DFT results

## Ca4SnSe5 (space group C2/m)
r²SCAN+rVV10 results
distance to the next valence band: 0.83 eV

## ScH₂Br₃ (space group #194)
r²SCAN+rVV10 results
distance to the next valence band: 0.31 eV

## ordered Rb₁.₅Li₀.₅ZnF₄ (space group #164)
r²SCAN results
distance to the next valence band: 0.00 eV

## C₁₀H₁₂O₃ (space group #4)
r²SCAN+rVV10 results
distance to the next valence band: 0.00 eV

## KHg₂InF₈ (space group #2)
r²SCAN results
distance to the next valence band: 0.01 eV

## La₇PCl₁₂ (space group #148)
r²SCAN+rVV10 results
distance to the next valence band: 0.12 eV

## MgSe₂ (space group #58)
r²SCAN results
distance to the next valence band: 0.00 eV

## ordered Cs₁.₅K₀.₅WS₄ (space group #164)
r²SCAN+rVV10 results
distance to the next valence band: 0.00 eV

## tetragonal Ru₂Si₃
r²SCAN results
distance to the next valence band: 0.68 eV

## K₅InBr₆ (space group #12)
r²SCAN+rVV10 results
distance to the next valence band: 1.42 eV

## CsNdCdTe3 (space group Cmcm)
r²SCAN+rVV10 results
distance to the next valence band: 0.06 eV

## FrK3H4 (space group I4/mmm)
r²SCAN+rVV10 results
distance to the next valence band: 0.08 eV

## Pb₃CdSe₄ (space group #166)
r²SCAN+rVV10 results
distance to the next valence band: 1.04 eV

## HfBr₂Cl₆ (space group #15)
r²SCAN+rVV10 results
distance to the next valence band: 0.21 eV

## Cs₅SiP₃ (space group #62)
r²SCAN+rVV10 results
distance to the next valence band: 0.00 eV

## Y₂(SO₄)₃ (space group #167)
r²SCAN results
distance to the next valence band: 0.00 eV